{"formula": "c-boron nitride", "case": "missing B atom paired with Mg at the B position, charge -1, spin 1/2, about C1 symmetry, nucleus: B with 4 N at 1.50 to 1.58 Å, 1.53 Å from the atom with the most spin", "xc": "HSE", "remark": "the ground state is unsure; in a test radical the isotropic part was over 25% off the all-electron value", "¹¹B isotropic HFCC [MHz]": -16.7, "b(¹¹B) (A∥ = a + 2b) [MHz]": 2.51}